formula  space group  system  functional  remark  result
transition state for the gas-phase ligand-exchange reaction SiH3N(CH3)2 + SiCl4 → SiH2ClN(CH3)2 + SiHCl3  -  singlet PES  ωB97X-D3(BJ)  -  r_Si–H (breaking bond) 1.73 Å; MBO of the breaking Si–H bond 0.36; r_Si–Cl (breaking bond) 2.20 Å; MBO of the breaking Si–Cl bond 0.80; Si-Cl distance (forming bond) 2.37 Å; Mayer bond index for the forming Si-Cl bond 0.55
HfZrO4  Pc  interstitial O, polar orthorhombic phase, Hf and Zr in alternate (001) planes, charge -2  r2SCAN meta-GGA  such values missed their lab check  O 1s binding energy shift relative to defect-free bulk in the initial-state approximation (single atom 0.0 Å from the defect centre) -1.04 eV; O 1s binding energy shift relative to defect-free bulk in the initial-state approximation (single atom 2.3 Å from the defect centre) -0.66 eV; O 1s EB(defective) − EB(pristine), initial state only, single atom, 3rd highest value of 3 kinds of site at 2.4 Å from the defect centre -0.53 eV; initial-state ΔEB(O 1s) w.r.t. perfect crystal (one atom at r = 2.4 Å from defect center, 2nd highest value of 3 site types at this r) -0.42 eV; O 1s binding energy shift from the defect-free crystal in the initial-state approximation, for one atom 2.4 Å from the defect centre (highest value of 3 site types at this distance) -0.35 eV; O 1s binding energy shift relative to defect-free bulk in the initial-state approximation (single atom 2.5 Å from the defect centre) -0.25 eV
single V atom adsorbed on monolayer MoS2  -  -  r²SCAN+rVV10  this method missed its lab check on barriers  adatom migration barrier for hopping in the most favorable direction 0.668 eV
Ru  P63/mmc  cleavage through a sheet of S on Ru sites in the (0001) plane, 3.95 S per nm² or 1 per 4 primitive cells of the plane, neutral cell, cut between atomic planes 2.13 Å apart  r2SCAN meta-GGA  -  cohesive stress at a rigid separation of 2.2 Å 5.87 GPa
monoclinic HfO2  -  In_Hf–V_O, charge +2, spin 1/2, on the O site with 3 Hf at a mean 2.08 Å, about C1 symmetry, nucleus: O with 2 Hf at 2.19 to 2.27 Å, 1 In at 2.20 Å and 1 O at 2.50 Å, with the most spin  r²SCAN on HSE06 geometries  in a test radical the isotropic part was over 25% off the all-electron value  ¹⁷O isotropic hyperfine coupling constant -84.5 MHz; b(¹⁷O) in A∥ = a + 2b -102 MHz
GaN  P63mc  WZ, (11-22)[11-2-3] shear loading, other σij = 0  r2SCAN meta-GGA  this method missed its lab check  ideal shear strength τ_max (first peak of true stress vs. strain) 22.3 GPa; normalized ideal shear strength τ_max/G 0.175
amorphous In-Ga-Zn oxide (In:Ga:Zn = 5:1:3)  -  Ga atom (bonded to 4 O; 3.09 Å from the defect) at interstitial H (charge -1; as a hydroxyl; nearest metals Zn at 2.3 Å, Zn at 2.6 Å, Zn at 2.6 Å, In at 2.7 Å and Ga at 3.0 Å)  LAK on r²SCAN geometries  such values missed their lab check; a learned potential made the glass; it may ionize in a larger cell; metals trap two of the electrons, and in HSE06 such forms are almost never as stable as charge +1  quadrupole interaction constant C_Q of the ⁷¹Ga nucleus 15.0 MHz
bare Si(001)-2×1  -  band of the bend of SiH bonded to Ge and two Si (2 modes per cell) at the reacting site after the step SiH2Cl2(g) → SiHCl2* + H* (at the two atoms of one dimer (bare Si and bare Ge)), 2.4 nm² per periodic cell  DFT (PBEsol)  not checked against measurements; the product may have lower forms  IR intensity per cell with the field normal to the surface 0.4 km/mol
wurtzite Al0.67Sc0.33N carrying Be on the cation sublattice at 4.17% site occupancy and O on the anion sublattice at 4.17% site occupancy  -  zero pressure, one Al30Sc16Be2N46O2 SQS  HSE06 hybrid DFT  the same calculation in r2SCAN+rVV10 missed its lab check  high-frequency dielectric constant perpendicular to the c axis 4.66; high-frequency relative permittivity ε∞ along c 4.89
SrPd5  P6/mmm  -  HSE06 hybrid DFT  not checked against measurements; this method has a lower state, which isn't used  ballistic conductance per unit area across the (0001) plane 0.767 ×10¹⁵ S/m²; ballistic conductance per unit area across the (10-10) plane 0.525 ×10¹⁵ S/m²; ballistic conductance per unit area across the (11-20) plane 0.528 ×10¹⁵ S/m²; ballistic conductance per unit area across the (10-11) plane 0.738 ×10¹⁵ S/m²; direction-averaged specific Sharvin conductance 0.663 ×10¹⁵ S/m²
the gas-phase dissociation GaMe2(nBu)⁻ → GaMe(nBu)⁻ + CH3  -  -  ωB97M-V//ωB97X-D3(BJ)  not checked against measurements; the ion is at best metastable  dissociation energy D_0 2.05 eV
amorphous InGaZnO4  -  Ga atom (bonded to 4 O; 3.42 Å from the defect) at an O vacancy (charge 0; the missing O was bonded to 3 In and 1 Ga; nearest metals Ga at 1.4 Å, In at 1.9 Å, In at 2.2 Å, In at 2.6 Å and Ga at 3.4 Å)  LAK on r²SCAN geometries  such values missed their lab check; a learned potential made the glass  quadrupole interaction constant C_Q of the ⁷¹Ga nucleus 16.6 MHz
reaction Al(C2H5)2(dmap)* → Al(C2H5)2* + dmap* on Al/Ni-terminated NiAl(110)  -  dmap: 1-dimethylamino-2-propoxide  rev-vdW-DF2  this method puts whole depositions too far uphill  reaction energy with each species adsorbed separately 0.48 eV
dissociative attachment of a free electron to C2HF5 (gas phase, products CHF2CF2⁻ and F)  -  parent molecule: pentafluoroethane  CCSD(T)//ωB97X-D3(BJ)  not checked against measurements  thermodynamic threshold energy at 0 K 3.76 eV
gas-phase dissociation FeH2(CO)4⁻ (rearranged) → FeH(CO)4⁻ + H  -  -  ωB97M-V//ωB97X-D3(BJ)  not checked against measurements; far from the other functionals; the double hybrid and the other functionals disagree  dissociation energy D_0 0.89 eV
a free-standing (111) film of 3 cation layers cut from polar orthorhombic (Pca21) ZrO2  -  polar axis c, with 4 × (O replaced by 2 F) on each face per 46 Å² cell  r²SCAN+rVV10  not checked against measurements; it may have no barrier to the lower form; only metastable  average bond distance in metal layer 1 counting from the positively polarised surface 2.104 Å; average bond distance in metal layer 2 counting from the positively polarised surface 2.138 Å; average bond distance in metal layer 3 counting from the positively polarised surface 2.103 Å
Ir-on-Ir(111) thermal ALD (pulse sequence: Ir(acac)3, O2, CH3OH)  -  doses: 10 Pa for 2 s then 100 Pa for 10 s then 100 Pa for 10 s, with 5 s purges, acac: acetylacetonate  a mean-field microkinetic model on r²SCAN+rVV10//rev-vdW-DF2 (worse than guessing on published processes)  this model missed its lab check; the model has no sink for the precursor's carbon, so any that stays limits growth  lowest deposition temperature within the ALD window, scanned from 50 to 400 °C 275 °C
4H-polytype SiC(11-20) otherwise covered by H  -  reaction H(g) + CH3* → CH2* + H2(g) (abstraction by a radical) at a surface Si atom, with an H-terminated C neighbour, 1.07 nm² supercell  r²SCAN+rVV10  not checked against measurements  pre-reaction adsorption energy, negative when bound -0.03 eV; net reaction energy including product desorption, from separated reactants to separated products -0.28 eV
a-InGaZnO (In:Ga:Zn = 2:2:1)  -  O atom (bonded to 2 In and 1 Ga; 3.84 Å from the defect) at interstitial H (charge -1; as a hydroxyl; nearest metals Ga at 2.7 Å, Zn at 2.7 Å, In at 2.9 Å, In at 2.9 Å and In at 3.1 Å)  HSE06 on r²SCAN geometries  such values missed their lab check; a learned potential made the glass; metals trap two of the electrons, and in HSE06 such forms are almost never as stable as charge +1  ¹⁷O quadrupolar coupling constant C_Q 5.32 MHz
a-InGaZnO (In:Ga:Zn = 1:1:2)  -  O atom (bonded to 2 In and 2 Zn; 3.18 Å from the defect) at interstitial H (charge -1; as H on metal; nearest metals Zn at 1.7 Å, Zn at 1.8 Å, Ga at 2.2 Å, Zn at 2.9 Å and Zn at 3.1 Å)  LAK on r²SCAN geometries  such values missed their lab check; a learned potential made the glass; usually not the lowest form at this charge; includes a lasting rearrangement of the glass  ¹⁷O quadrupolar coupling constant C_Q 1.63 MHz
Sc,W-codoped polar orthorhombic Hf0.5Zr0.5O2 (Pca2₁) with 6.25% Sc and 3.12% W on the cation sites  -  no applied stress, random alloy modelled by one Zr15Hf14Sc2WO64 SQS, single-domain, axis convention: 1 the longest axis, 3 parallel to P on the fluorite-referenced branch  r²SCAN+rVV10  not checked against measurements  elastic stiffness coefficient c11 (Voigt notation) 369 GPa; elastic stiffness coefficient c22 (Voigt notation) 392 GPa; elastic stiffness coefficient c33 (Voigt notation) 382 GPa; elastic stiffness coefficient c23 (Voigt notation) 126 GPa; elastic stiffness coefficient c13 (Voigt notation) 106 GPa; elastic stiffness coefficient c12 (Voigt notation) 142 GPa
ZnO  -  N_O–H_i, charge +1, spin 1/2, about Cs symmetry, nucleus: N with 1 H at 1.03 Å and 3 Zn at 1.98 to 2.30 Å, part of the defect and with the most spin  HSE06 hybrid DFT  -  ¹⁴N isotropic hyperfine coupling constant 26.8 MHz; ¹⁴N anisotropic hyperfine constant b (A∥ = a + 2b) 36.2 MHz; spin-up minus spin-down electron count in the atom's Voronoi cell 0.723 electrons; s-projected spin magnetization within the atom's PAW sphere 0.019 electrons; net p-electron spin within the atom's projector augmented-wave sphere 0.499 electrons
C  Fd-3m  tensile loading in the [111] direction, uniaxial stress state  RPBE  the same calculation in r2SCAN missed its lab check  theoretical tensile strength, taken at the first true-stress peak 79.1 GPa
Cl atom loss from gaseous SnClI2 to form SnI2  -  -  CCSD(T)//ωB97X-D3(BJ)  not checked against measurements  0 K bond dissociation energy 2.05 eV